Calculated properties

orthorhombic AlZr3O (Cmcm, orthorhombic), neutral vacant Zr site (15-fold site), 30-site supercell | r2SCAN+SOC | density of states within about 0.4 eV of the Fermi level 0.609 states/eV per atom